Simulation summary

HSE06 hybrid DFT gives a pair made of F at the C position and B at the C position in 4H-silicon carbide a binding energy Eb (energy released on pairing) for Fermi energy at the valence band edge of 0.90 eV, a binding energy Eb (energy released on pairing) for Fermi energy at mid-gap of 0.90 eV, a binding energy Eb (energy released on pairing) for Fermi energy at the conduction band edge of 0.50 eV and a binding energy Eb (energy released on pairing) for neutral pair from neutral constituents of 3.17 eV. r2SCAN meta-GGA gives the (001) facet of AlB₂Fe₂ MAB phase (top layer a half-occupied layer of Fe, then AlB₂) a Δz of surface Fe (positive away from the slab center) of -0.13 Å. r2SCAN meta-GGA predicts that a neutral In vacancy in In2S3 (space group R-3c) (In-rich) has a formation energy E_f of 4.5 eV. r2SCAN meta-GGA predicts that O on N's site next to Si on Al's site in wurtzite AlN (space group P63mc) has a metastable (+2/+1) defect level above the top of the valence band of 3.36 eV and a metastable (+1/0) defect level above the top of the valence band of 3.17 eV. HSE06 hybrid DFT predicts that a randomly mixed alloy of SrGa₃.₆Al₀.₄O₇ (space group C2/c) has a theoretical Eg (with SOC) of 4.47 eV and a theoretical bandgap bowing coefficient b of 0.12 eV. r2SCAN with HSE06 band edges gives a C vacancy in C₂Cs₂Pt (space group P3̄m1) a full width at half maximum of the emission band at 300 K for electron capture at charge +1 of 0.27 eV. HSE06 hybrid DFT gives the (0001) surface of La2TeS2 (space group P-3m1) (ending in S over La, from the bulk band edges) an E_vac − E_CBM of 3.5 eV. r2SCAN meta-GGA predicts that the (001) facet of Cu₂O₇PV (space group Cm) (top layer a half-occupied layer of Cu, then 2 O and, on the other side, top layer a half-occupied layer of Cu, then 3 O) has an averaged surface energy E_surf of 0.58 J/m2 and a directionally averaged mean tensile surface stress f of -0.9 N/m. r2SCAN+U gives Mo₂O₆V (space group P4₂/mnm) a NN V–O separation of 1.90 Å and a NN Mo–O separation of 1.98 Å. r2SCAN meta-GGA predicts that migration of the Cl_O–V_O pair in θ-alumina (q=+1) (remark: At the highest saddle the closed shell isn't the lowest electronic state; this method missed its lab check) has a diffusion barrier along [0 1 0] of 4.58 eV. r2SCAN+rVV10 with HSE06 band edges predicts that Li at the Hg position in BaHgSe₂ (space group Pmc2₁) (2b position, fractional coordinates 0.5, 0.14, 0.51) has a number of unpaired electrons in the +1 charge state of 0.00, a number of unpaired electrons in the 0 charge state of 1 and a number of unpaired electrons in the -1 charge state of 0.00. r2SCAN+rVV10 gives a small hole polaron in Sb₂Se₂Te (space group R3m) (remark: no self-trapped carrier was found) a polaron self-trapping energy of 0.00 eV. r2SCAN meta-GGA gives a single gallium impurity atom in iron disilicide (space group P4/mmm) (remark: it replaces Si) a heat of solution ΔH_sol at the solubility limit of 0.03 eV and a ΔV of 2.6 Å³ per solute atom. r2SCAN meta-GGA predicts that a neutral N vacancy in N₂WZn (space group P6₃mc) (Wyckoff 2b, x = 1/3, y = 2/3, z = 0.61, under nitrogen-rich conditions) has a formation energy E_f of 3.1 eV. r2SCAN+rVV10 with HSE06 band edges gives S vacancy in Bi4In2S9 (space group P-3c1) (site 6f at 0.28 0 0.25) (remark: further charges may be stable) a (+2/0) defect level above the top of the valence band of 0.96 eV and a (+2/0) defect level below the bottom of the conduction band of 0.30 eV. r2SCAN meta-GGA predicts that the (101̄1) facet of HfN₂Zr (space group P6₃/mmc) (top layer a half-occupied layer of Hf, then Zr) has a direction-averaged surface stress (tensile positive) of 2.3 N/m. r2SCAN meta-GGA gives a randomly mixed alloy of (GaₓAs₁₋ₓ)₂O₃ (x = 0.875) (space group C2/m) an E_f of -1.9 eV atom⁻¹. r2SCAN meta-GGA gives the (010) facet of CoFe₅Ge₆ (space group P2/m) (top layer a half-occupied layer of Ge, then Fe₅CoGe₂) an averaged surface energy E_surf of 1.18 J/m2 and a directionally averaged mean tensile surface stress f of 2.2 N/m. r2SCAN meta-GGA predicts that a single gallium impurity atom in Ir₂Si (space group Pnma) (remark: it replaces Si) has a heat of solution ΔH_sol at the solubility limit of -0.09 eV and a ΔV of 1.6 Å³ per solute atom. HSE06 hybrid DFT predicts that C₆H₄KNO₃ (space group P2₁/c) has a theoretical energy band gap of an isolated layer of 2.65 eV. r2SCAN meta-GGA predicts that the (001) facet of Mn₂NbP₁₂ (space group C2/c) (top layer P, then Mn) has a direction-averaged surface stress (tensile positive) of 0.8 N/m. r2SCAN+rVV10 with HSE06 band edges gives Ba vacancy in Ba2MgBiSb (space group Cmc21) (site 4a at 0 0.03 0, in the growth that favours it most) a formation energy in the -1 charge state with the Fermi level at the valence band maximum of 2.79 eV and a formation energy in the -2 charge state with the Fermi level at the valence band maximum of 3.06 eV. HSE06 hybrid DFT predicts that the (011̄2) facet of Ba₄Ir₃O₁₂Ta (space group R3̄m) (top layer Ba, then O, from the bulk band edges) has a VBM depth below vacuum of 3.7 eV. r2SCAN+rVV10 with HSE06 band edges predicts that a S antisite on the Cd site in Cd₅S₄Se (space group R3m) (3a (0, 0, 0.8), allowed μi giving the lowest defect ΔHf) (remark: further charges may be stable) has a formation energy in the +2 charge state with the Fermi level at the valence band maximum of 2.08 eV, a formation energy in the +1 charge state with the Fermi level at the valence band maximum of 1.90 eV, a formation energy in the 0 charge state with the Fermi level at the valence band maximum of 2.28 eV, a formation energy in the -1 charge state with the Fermi level at the valence band maximum of 3.61 eV and a formation energy in the -2 charge state with the Fermi level at the valence band maximum of 5.15 eV. r2SCAN meta-GGA predicts that the (010) facet of zinc germanium nitride (space group P2₁/c) (top layer ZnGeN₂, then ZnGeN₂, from the bulk band edges) has a VBM depth below vacuum of 6.1 eV. r2SCAN+rVV10 predicts that the (1110) facet of Cd₄MgTe₅ (space group I4̄m2) (top layer Cd4MgTe5, then Cd4MgTe5) has a theoretical band gap at the surface of 1.47 eV. r2SCAN meta-GGA predicts that Bi₇O₁₈Ta₃ (space group P1) has an E_f of -2.0 eV atom⁻¹. r2SCAN+rVV10 with HSE06 band edges gives a Se vacancy in CsErSe₃Zn (space group Cmcm) (Wyckoff site 8f, x = 0, y = 0.38, z = 0.56) (remark: further charges may be stable; 4f levels left out) a (+2/+1) defect level above the top of the valence band of 1.08 eV, a (+2/+1) defect level below the bottom of the conduction band of 1.97 eV, a (+1/0) defect level above the top of the valence band of 1.19 eV and a (+1/0) defect level below the bottom of the conduction band of 1.86 eV. RPA+ on r2SCAN's orbitals predicts that diffusion of interstitial Ar in zinc blende boron arsenide (q=0) (remark: this method missed its lab check) has a migration barrier in all three dimensions of 1.66 eV. r2SCAN meta-GGA predicts that the (001) surface of MgZn7O8 (space group Cm) (ending in Zn2O2 over Zn2O2 and MgZnO2, from the bulk band edges) has a VBM depth below vacuum of 6.2 eV. r2SCAN with HSE06 band edges gives O at the As position in AsCd₂P₃Si₂ (space group C2) (under the most favorable growth conditions for the defect) (remark: further charges may be stable) a formation energy in the +1 charge state with the Fermi level at the valence band maximum of 1.18 eV, a formation energy in the 0 charge state with the Fermi level at the valence band maximum of 2.78 eV and a formation energy in the -1 charge state with the Fermi level at the valence band maximum of 4.29 eV. r2SCAN with HSE06 band edges predicts that Zr at the Y position in CuGeSe₇Y₃ (space group P6₃) has a (+1/0) defect level above the top of the valence band of 1.65 eV and a (+1/0) defect level below the bottom of the conduction band of 0.41 eV.